Simulation summary

With r2SCAN+rVV10//rev-vdW-DF2, we obtain for CH3F on the Al-terminated (100) surface of RuAl (remark: the same calculation in rev-vdW-DF2 missed its lab check on binding energies) a harmonic free energy of adsorption at 10 Pa and 200 °C of 0.67 eV, a harmonic free energy of adsorption at 10 Pa and 300 °C of 0.87 eV and a harmonic free energy of adsorption at 10 Pa and 400 °C of 1.07 eV.

With RPBE//r2SCAN+rVV10, we obtain for the reaction PH3(g) + H* → PH2* + H2(g) (exchange with a surface group; the two bonds swap partners) at a surface Si atom on Si(110)-H surface (surface supercell of 1.25 nm²) (remark: not checked against measurements) a transition-state energy relative to the adsorbed state of 2.33 eV, a TS energy vs. separated reactants of 2.41 eV, a reverse reaction barrier relative to the adsorbed product state of 2.25 eV and an effective energy barrier including the desorption step (largest climb from any state to any later state) of 2.41 eV.

With ωB97M-V/SMD//B3LYP-D4, we obtain for the aqueous reaction Si(OCH3)3(CH=CH2) + H2O → Si(OH)(OCH3)2(CH=CH2) + CH3OH (1 M undissociated species in pure water, implicit solvent only) (remark: checked against only a few measurements) a ΔG_rxn at 25 °C of -8.8 kJ mol⁻¹ and an electronic reaction energy ΔE of 3.9 kJ mol⁻¹.

Calculations on the ionizing electron–Ir(CO)3 collision producing Ir(CO)2 + CO⁺ + 2e in the gas phase with B2GP-PLYP-D3(BJ)//ωB97X-D3(BJ) (remark: not checked against measurements) yield a thermochemical threshold at 0 K of 15.54 eV.

Calculations on one manganese atom on an unsupported 1H-WSe2 monolayer with two neighbouring columns of selenium removed (adsorption minimum, periodically repeated 77-atom sheet) with HSE06+rVV10 on r2SCAN+rVV10 geometries yield a highest occupied level relative to vacuum on the atom side of -5.18 eV and a lowest unoccupied eigenvalue aligned to the electrostatic vacuum potential on the atom's side of -4.19 eV.

Calculations on Hf on Ga's site in wurtzite GaN in P63mc with r2SCAN with HSE06 band edges + a hydrogenic model with r2SCAN's band mass (remark: spin-orbit coupling matters here, and is left out; less sure for a partly filled d or f shell; the host's gap may be too narrow; this method missed its lab check) yield an E(+/0) - E_VBM of 3.19 eV and an E_CBM - E(+/0) of 0.03 eV.

With scalar-relativistic r2SCAN, we obtain for a pair of neutral Be and Mn atoms in vacuum (lowest electronic state found, interaction energy divided by the bare nuclear Coulomb repulsion) (remark: not checked against measurements) a screening function φ(0.35 Å) of 0.150, a screening function φ(0.4 Å) of 0.122, a screening function φ(0.45 Å) of 0.101, a screening function φ(0.5 Å) of 0.0841, a screening function φ(0.6 Å) of 0.0586 and a screening function φ(0.7 Å) of 0.0396.

Calculations on the reactant adduct of the vapor-phase abstraction step MoO2Cl2 + CH3 → MoO2Cl + CH3Cl (2S+1 = 2) with ωB97M-V//ωB97X-D3(BJ) (remark: not checked against measurements) yield an enthalpy relative to the separated reactants at 298 K of -7.6 kJ mol⁻¹.

With LAK, we obtain for an O vacancy in a TaC(001)/monoclinic HfO2(001)/TaC(001) stack (d = 2.1 Å from the electrode's outermost plane, interface 1, 2 Hf + 1 Ta coordination, 7.5×10¹³ cm^-2) (remark: one site in one model; includes another atom's leaving its site) an electron transfer to the electrode from the defect (QTAIM/Bader), number of electrons of 0.68.

Calculations on a C atom (in C8H23HfN4; bonded to 2 H and N, and to 3 W of the surface) of reacted Hf(NMe2)4 (split into C8H23HfN4 (on W) and H (on W)) on bare W(110) (coverage 0.88 per nm²) with PBEsol ΔSCF on r2SCAN+rVV10 geometries (remark: not checked against measurements; other products may be lower) yield a C 1s XPS chemical shift vs. C bonded to 3 H and N in tetrakis(dimethylamido)hafnium vapor with the work function of the adsorbate-free surface added of -0.36 eV.

Calculations on Cu_i in nickel disilicide in Fm-3m, cubic with PBEsol + defect scattering theory (remark: not checked against measurements; the real crystal may never be dilute in its defects; may not be converged with the cell's size) yield a specific residual resistivity (dilute limit) of 3.52 μΩ cm per at.%.

Calculations on gaseous MoH(CO)5 (name: pentacarbonylhydridomolybdenum) with ωB97M-V//ωB97X-D3(BJ) yield a proportion of Mo 4d character in the extra electron's orbital in the optimised anion structure of 63 %, a proportion of O 2p character in the extra electron's orbital in the optimised anion structure of 19 %, a proportion of C 2p character in the extra electron's orbital in the optimised anion structure of 16 % and a √⟨r²⟩ of the excess-electron orbital at the anion's equilibrium structure of 1.9 Å.

With DFT (r2SCAN), we obtain for an O atom (bonded to 1 In and 3 Zn; 3.98 Å from the defect) at interstitial H (charge -1; as H on metal; nearest metals Zn at 1.6 Å, In at 2.1 Å, Zn at 2.5 Å, Ga at 2.5 Å and Zn at 3.2 Å) in a-InGaZnO (In:Ga:Zn = 2:1:2) (remark: not checked against measurements; a learned potential made the glass; usually not the lowest form at this charge; includes a lasting rearrangement of the glass; without the cell's charged background, about 0.2 eV higher per unit of positive charge; with the core hole its sign may differ) a ΔEB(O 1s, initial state) with respect to the pristine-film O average of 0.09 eV and a defect-induced initial-state shift in the O 1s binding energy of the same atom of -0.06 eV.

Calculations on the bond scission of adsorbed CHCHCHCHC that gives CCHCHCHC* and H* on ruthenium (10-15) with rev-vdW-DF2 (remark: this method missed its lab check) yield an intrinsic activation energy of the surface step, from the adsorbed reactant of 0.06 eV.

Calculations on the H_i–Cu_Zn pair in zinc oxide (lowest-energy configuration for each charge state) with DD-r2SCAN (remark: not checked against measurements) yield a relaxation volume of the defect with charge 0 of 6.2 Å³, a formation energy sensitivity to equibiaxial tensile strain in the (001) plane for the defect with charge 0, ∂E_form/∂ε of -108 meV/%, a strain sensitivity of the defect formation energy under [100] uniaxial tensile stress, signed minimum over orientations (q = 0) of -33 meV/% and a highest slope of formation energy vs. tensile strain among defect orientations, uniaxial stress along [100], charge 0 of -23 meV/%.

With PW6B95-D3(BJ)//ωB97X-D3(BJ), we obtain for the gas-phase protolysis CoCp2 + HCOOH → Co(HCOO)Cp + CpH (remark: the same calculation in ωB97M-V missed its lab check on transition metals' reaction enthalpies) a H(products) − H(reactants) at 298 K of 22.9 kJ mol⁻¹.